First-principles data

GaNiLi [P-62m], in the unit cell of TiNiGa | DFT-LDA | mean nearest-neighbour (NN) spacing 2.456 Å | average distance from the Li site to its 13 nearest neighbors 2.726 Å
Sn₅GeSi₁₀ [P2], +2% biaxial strain parallel to (100), zero out-of-plane strain | r2SCAN meta-GGA | mean nearest-neighbour (NN) spacing 2.494 Å | distance from tin to the closest atom in its first coordination shell 2.599 Å | distance from tin to the furthest atom in its first coordination sphere 2.753 Å
Pb2BiNbO6 [P4/mmm], on the lattice of Ba2BiNbO6 | GGA-PBEsol | mean nearest-neighbour (NN) spacing 2.248 Å | average distance from the Pb site to its 12 nearest neighbors 3.024 Å
beta-Zr₂N₂S, strained +0.75% in shear between [1-100] and [11-20] | DFT-LDA | mean nearest-neighbour (NN) spacing 2.238 Å | distance from nitrogen to the closest atom in its first coordination shell 2.106 Å | distance from nitrogen to the furthest atom in its first coordination sphere 2.161 Å
Mo₃TiS₆Se₂, two-dimensional structure, +3% in-plane biaxial strain | GGA-PBE | mean nearest-neighbour (NN) spacing 2.453 Å | separation of the outermost nuclei along the surface normal 3.183 Å | distance from molybdenum to the closest atom in its first coordination shell 2.424 Å | distance from molybdenum to the furthest atom in its first coordination sphere 2.570 Å
CoPdO₂ delafossite, +2% biaxial strain parallel to (0001), zero out-of-plane strain | DFT-LDA | mean nearest-neighbour (NN) spacing 1.912 Å | distance from cobalt to the closest atom in its first coordination shell 1.889 Å | distance from cobalt to the furthest atom in its first coordination sphere 1.889 Å
Ag₄NaCl₅ [C2/m], in the unit cell of NaAg₄Br₅ | GGA-PBE | mean nearest-neighbour (NN) spacing 2.771 Å | average distance from the Cl site to its 6 nearest neighbors 2.940 Å
GeSiO₄ [Cc] | GGA-PBE (remark: doubtful) | mean nearest-neighbour (NN) spacing 1.663 Å | distance from oxygen to the closest atom in its first coordination shell 1.636 Å | distance from oxygen to the furthest atom in its first coordination sphere 1.771 Å
ScCd [Pm-3m], on the lattice of AuCd | r2SCAN meta-GGA | mean nearest-neighbour (NN) spacing 2.903 Å | average distance from the Sc site to its 8 nearest neighbors 2.903 Å
In₂Cd₂O₅ [P-3m1], in the unit cell of Cd₂Au₂O₅ | PBE+D3(BJ) | mean nearest-neighbour (NN) spacing 2.245 Å | average distance from the In site to its 6 nearest neighbors 2.260 Å
MoWCSi [P3m1], +2% biaxial strain parallel to (0001), zero out-of-plane strain | GGA-PBEsol | mean nearest-neighbour (NN) spacing 2.303 Å | distance from molybdenum to the closest atom in its first coordination shell 2.239 Å | distance from molybdenum to the furthest atom in its first coordination sphere 2.239 Å
NbLa₃O₇ [Cmcm], -4.5% axial strain along [100] at fixed cross-section | GGA-PBE | mean nearest-neighbour (NN) spacing 2.144 Å | distance from lanthanum to the closest atom in its first coordination shell 2.316 Å | distance from lanthanum to the furthest atom in its first coordination sphere 2.654 Å
LaCrO3 [Pnma], on the lattice of YCrO3 | GGA-PBE | mean nearest-neighbour (NN) spacing 2.025 Å | average distance from the La site to its 8 nearest neighbors 2.519 Å
alpha-gallium oxide, +2% axial strain along [0001] at fixed cross-section | r2SCAN meta-GGA | mean nearest-neighbour (NN) spacing 1.943 Å | distance from oxygen to the closest atom in its first coordination shell 1.943 Å | distance from oxygen to the furthest atom in its first coordination sphere 2.089 Å
vanadium ditelluride, two-dimensional structure, in-plane uniaxial ε = +2.25%, ⊥ shortest lattice translation | GGA-PBE | mean nearest-neighbour (NN) spacing 2.708 Å | separation of the outermost nuclei along the surface normal 3.439 Å | distance from tellurium to the closest atom in its first coordination shell 2.708 Å | distance from tellurium to the furthest atom in its first coordination sphere 2.728 Å | in-plane lateral strain -0.433 %
AlGaIn₂N₄ [I-4], strained +4.5% in shear between [100] and [001] | GGA-PBEsol | mean nearest-neighbour (NN) spacing 1.965 Å | distance from nitrogen to the closest atom in its first coordination shell 1.885 Å | distance from nitrogen to the furthest atom in its first coordination sphere 2.168 Å
ZrHf₃O₈ [P1], strained +1.5% in shear between [010] and [001] | GGA-PBEsol | mean nearest-neighbour (NN) spacing 2.069 Å | distance from zirconium to the closest atom in its first coordination shell 2.051 Å | distance from zirconium to the furthest atom in its first coordination sphere 2.265 Å
CdPb3O4, sheet, +2.4% biaxial strain in its plane | rev-vdW-DF2 | mean nearest-neighbour (NN) spacing 2.326 Å | separation of the outermost nuclei along the surface normal 6.250 Å | distance from oxygen to the closest atom in its first coordination shell 2.220 Å | distance from oxygen to the furthest atom in its first coordination sphere 2.391 Å
ZnBaSbF [P4/nmm], in the unit cell of BaZnAsF | GGA-PBE | mean nearest-neighbour (NN) spacing 2.651 Å | average distance from the Sb site to its 4 nearest neighbors 2.699 Å
strontium hafnate [Imma], +3% biaxial strain parallel to (001), zero out-of-plane strain | GGA-PBE | mean nearest-neighbour (NN) spacing 2.223 Å | distance from oxygen to the closest atom in its first coordination shell 2.124 Å | distance from oxygen to the furthest atom in its first coordination sphere 2.151 Å
ZnCdSrAs₂ [P3m1], +3% biaxial strain parallel to (0001), zero out-of-plane strain | GGA-PBEsol | mean nearest-neighbour (NN) spacing 2.783 Å | distance from strontium to the closest atom in its first coordination shell 3.178 Å | distance from strontium to the furthest atom in its first coordination sphere 3.208 Å
Co3NiSiSn [P3m1], on the lattice of Co3NiSiGe | GGA-PBEsol | mean nearest-neighbour (NN) spacing 2.307 Å | average distance from the Sn site to its 11 nearest neighbors 2.512 Å
InAlGaScO₆ [R3], +1.5% axial strain along [0001] at fixed cross-section | DFT-LDA | mean nearest-neighbour (NN) spacing 1.955 Å | distance from oxygen to the closest atom in its first coordination shell 1.909 Å | distance from oxygen to the furthest atom in its first coordination sphere 2.269 Å
PbHfSe₂Te₂, two-dimensional structure, in the unit cell of HfSnSe₂Te₂ | GGA-PBE | mean nearest-neighbour (NN) spacing 2.762 Å | separation of the outermost nuclei along the surface normal 3.681 Å | average distance from the Pb site to its 6 nearest neighbors 3.068 Å
Ge₃TiO₈ [C2/m], in the unit cell of Ge₃SiO₈ | r2SCAN meta-GGA | mean nearest-neighbour (NN) spacing 1.849 Å | average distance from the Ti site to its 6 nearest neighbors 1.905 Å
CdSiAsBr [P3m1], on the lattice of CdSiAsCl | rev-vdW-DF2 | mean nearest-neighbour (NN) spacing 2.544 Å | average distance from the Br site to its 3 nearest neighbors 2.643 Å
CaCuP [P63/mmc], +1% biaxial strain in the (0001) plane, other dimensions held | r2SCAN meta-GGA | mean nearest-neighbour (NN) spacing 2.581 Å | distance from calcium to the closest atom in its first coordination shell 3.063 Å | distance from calcium to the furthest atom in its first coordination sphere 3.063 Å
NiCo₂Nb [P4/mmm], in the unit cell of NbCo₂Al | GGA-PBE | mean nearest-neighbour (NN) spacing 2.505 Å | average distance from the Ni site to its 8 nearest neighbors 2.434 Å
MgZnGa [I-4m2], on the lattice of MgCdGa | GGA-PBEsol | mean nearest-neighbour (NN) spacing 2.814 Å | average distance from the Zn site to its 6 nearest neighbors 2.881 Å
GaIn₃Cd₂O₈ [R-3m], +1.6% biaxial strain parallel to (0001), zero out-of-plane strain | GGA-PBE | mean nearest-neighbour (NN) spacing 2.144 Å | distance from oxygen to the closest atom in its first coordination shell 2.088 Å | distance from oxygen to the furthest atom in its first coordination sphere 2.268 Å
Ti2Si2N4SO [Cm], -1.5% biaxial strain in the (001) plane, other dimensions held | GGA-PBE | mean nearest-neighbour (NN) spacing 1.787 Å | distance from titanium to the closest atom in its first coordination shell 1.859 Å | distance from titanium to the furthest atom in its first coordination sphere 2.256 Å
GeSSe, two-dimensional structure, in-plane uniaxial ε = +1.2%, ⊥ shortest lattice translation | GGA-PBE | mean nearest-neighbour (NN) spacing 2.491 Å | separation of the outermost nuclei along the surface normal 2.901 Å | distance from selenium to the closest atom in its first coordination shell 2.552 Å | distance from selenium to the furthest atom in its first coordination sphere 2.569 Å | in-plane lateral strain -0.351 %